First-principles data

We ran r2SCAN on SrZnO$_{2}$ in Pnma and found that its binding energy of a hydrogen-like donor is 35.8 meV, its orbital radius of a hydrogen-like donor is 15.2 Å and its static permittivity that screens a point charge is 13.1.

When AlSbO$_{3}$ in R3m is calculated with r2SCAN, the binding energy of a hydrogen-like donor is 28.7 meV, the orbital radius of a hydrogen-like donor is 15.7 Å and the static permittivity that screens a point charge is 15.9.